Calculated properties

Formula, Case, Method, Remark, E_vac − E_CBM [eV]
Ga₆Te₃SeS₂, "point defect Te(S)× in a sheet, supercell size: 36 atoms", rev-vdW-DF2, doubtful, 4.3
Sn₄S₂TeSe, two-dimensional structure, DFT-PBE, -, 3.5